Simulation summary

Ti₃Se (Cmcm) by SevenNet-0 (machine-learned potential) (remark: doubtful: it relaxed to a cell whose proportions differ from the given one's by over 8%) -> ΔE_f -0.69 eV per atom
TaMo3Ni2 (Fmm2) by EAM (force field) -> V/N 14.4 Å3/atom
SrPtTeO6 (P312), -4.5% biaxial strain in the (0001) plane, other dimensions held by LDA -> ΔE vs. the undeformed cell 69.83 meV atom⁻¹, average in-plane stress (tensile positive) -19.69 GPa
Sc₃In₂Ga (P4/mmm) by PBEsol -> V/N 20.4 Å3/atom